{"formula": "4H-silicon carbide", "sg": "P63mc", "case": "Y_Si, 4H polytype, quasicubic silicon site, -1 charge state", "xc": "HSE06 (partly with r2SCAN force constants) + T-matrix", "remark": "not checked against measurements; the defect's scattering is probably a little low; a weak resonance can come from the cell's size; from a small supercell, whose images affect the defect strongly", "resonant frequency of phonon–defect scattering [THz]": 3.9}